DFT results

| compound | space group | method | remark | result |
|---|---|---|---|---|
| Co4Ta2O9 | P-3c1 | r2SCAN+U+rVV10 | the magnetic order is undecided | net magnetization 0.00 μ_B/atom |
| MgAl2GeN4 | Pmn21 | r2SCAN, averaged at 300 K, over all directions | - | average hole effective mass 1.17 m_e |
| half-Heusler NbRuSb (110) surface | - | r²SCAN | - | E_vac − EF 4.17 eV |
| BaB4S7 | Pmn21 | r2SCAN+rVV10 | - | formation energy from the elements -0.90 eV atom⁻¹ |
| Cd2Ge2AsP3 (30-1) surface | C2 | r²SCAN | - | surface formation energy 0.70 J m-2 |
| BaMg5Al2 | Immm | r²SCAN | - | V/N 26.3 Å3/atom |
| Ag2ZnSiO4 | Pc | r²SCAN | - | formation energy from the elements -1.60 eV atom⁻¹ |
| Li2EuSiS4 (100) surface | I-42m | r²SCAN | - | surface formation energy 0.50 J m-2 |
| La3GaOS5 | Pnma | r²SCAN | - | bulk elastic modulus 76 GPa |
| tetragonal calcium titanate | I4/mcm | TASK | - | calculated difference between the minimum direct gap and the fundamental gap with the TASK functional 0.00 eV |
| ordered Mg0.75Cd0.25O | Pmn21 | r2SCAN+rVV10 | - | highest principal lattice thermal conductivity (LTC) at 300 K from an r2SCAN phonon BTE calculation 24.51 W/m·K |
| Bi6SeO12 | R-3 | r²SCAN | - | formation energy from the elements -1.12 eV atom⁻¹ |